Calculated properties

| formula | space group | method | shear modulus [GPa] | modulus of elasticity [GPa] |
|---|---|---|---|---|
| Ru2Tb5Te2 | Cmce | r2SCAN | 23 | 63 |
| Mg2SnGeN4 | Pc | r2SCAN | 78 | 198 |
| AlSiTe3 | P-31m | r2SCAN+D4 | 17 | 43 |
| B2BaO5Zn | C2 | r2SCAN | 25 | 66 |
| BaGaLaO4 | P212121 | r2SCAN | 49 | 128 |
| LaLuAl4 | F-43m | r2SCAN+rVV10 | 48 | 119 |
| Mg2MnNb2O8 | C2/c | r2SCAN+U | 64 | 166 |
| Pb2SnSrTe4 | R-3m | r2SCAN+rVV10 | 26 | 65 |